GGA-PBEsol run on PdNi₂Al₃(101) slab [P4/mmm], d_slab = 8.3 Å finished: γ_surf = 2.2 J/m2